Computed values

Calculations on LiCO2 (space group P21/c, No. 14) with HSE06@PBE yield a calculated direct band gap of 5.265 eV.